Simulation summary

Compound, Symmetry, System, Functional, Electronic DOS in a window of about ±0.2 eV centered on the Fermi energy [states/eV per atom], avg. Fermi velocity vF [10⁵ m/s]
tetragonal Ti3Ga, "I4/mmm, #139", "(001)-plane biaxial strain: +3%, cell clamped out of plane", r²SCAN-L, 0.960, 2.330